Simulation summary

* SnAgRhZr [#216]: r2SCAN volume per atom 18.1 Å³ per atom
* Cd2WNbN4 [P-6m2], at 2.5 GPa: r2SCAN length of lattice vector a 3.031 Å, cell length c 11.63 Å, density 10.01 g/cm³, average distance from each atom to its closest neighbor 2.206 Å, minimum first-shell coordination distance d_min of Nb 2.154 Å, first-shell Nb bond distance (max.) 2.154 Å
* NiFr2H4 [#139], at 1.5 GPa: r2SCAN volume per atom 22.1 Å³ per atom
* InMnAu2 [Fm-3m]: PBEsol density of states within about 0.2 eV of the Fermi energy 0.409 states/eV per atom, mean Fermi velocity ⟨vF⟩ 8.121 10⁵ m/s, spin polarization near EF -29.12 %, max. atomic spin moment ms 3.828 μB
* In6Te2S [#12]: PET-OMat-S (machine-learned potential) G_VRH 11.31 GPa, isotropic Young's modulus in the Voigt–Reuss–Hill (VRH) scheme 28.03 GPa, Poisson's ratio (Voigt–Reuss–Hill average) 0.239, longitudinal sound velocity vl (polycrystalline) 2.415 km s⁻¹, speed of sound (shear waves, polycrystal) 1.413 km s⁻¹, θD^el 147.2 K
* MnGe3S2Te2 [#166]: HSE06 calculated band-gap energy 0.53 eV
* GaSc3N3As [P3m1]: WC volume per atom 16.0 Å³ per atom
* Zn7Ti [#166], on the lattice of MnZn7: PBEsol average distance from each atom to its closest neighbor 2.672 Å, mean distance between the titanium site and the 12 closest atoms 2.673 Å